First-principles data

The (110) surface of B2 RuAl in Pm-3m (12.5 Å film) was studied in revPBE (remark: doubtful: it includes the strain energy of another functional's geometry), where its surface energy σ equals 2.1 J/m2.

orthorhombic palladium monosilicide was studied in PW91, where its DOS near EF (about ±0.2 eV) equals 0.277 states/eV per atom.

Within DFT-PBE, aluminum replacing zinc in Li₆O₄Zn in P4₂/nmc (1 in 4) is found to have a calculated largest energy gap near the Fermi level of 3.525 eV and a calculated energy separation between the highest filled and lowest empty states of 0.000 eV.

Within PBE+D3(BJ), As substituting for Se (site 4 of 7) in Ta2Mo2SSe7 in P3m1 (14.3% As) (remark: doubtful) is found to have a DOS near EF (about ±0.4 eV) of 0.551 states/eV per atom.

Within DFT (LDA), AlBIn₂Sb₄ in Pmm2 is found to have a V/N of 27 Å³/atom.

In2AlGaN4 in P3m1 was studied in DFT-PBEsol, where its V/N equals 13 Å³/atom.

Within MACE-MPA-0 (machine-learned potential), ordered PtAl₁.₅Ga₀.₅ in Pn3̄m is found to have a Hill shear modulus of 30.52 GPa, a Young's modulus (Voigt–Reuss–Hill average) of 83.89 GPa, a largest normal-mode wavenumber at the simulation cell's Brillouin-zone center of 286.7 cm⁻¹, an E_mix (ref. PtGa₂ and PtAl₂, both Fm3̄m) of 2.937 meV atom⁻¹, a Poisson's ratio νH in the Hill approximation of 0.374 and a longitudinal sound velocity vl (polycrystalline) of 4.219 km s⁻¹.

Within DFT-PBE, LiNaNb₂O₆ in R3 is found to have a calculated density of 4.191 g/cm^3, an average distance from each atom to its closest neighbor of 1.971 Å, a lattice parameter along the a axis of 5.323 Å, a unit cell dimension c of 15.10 Å, an average nearest-neighbor distance around Li (CN = 6) of 2.285 Å and an average nearest-neighbor distance around Na (CN = 6) of 2.392 Å.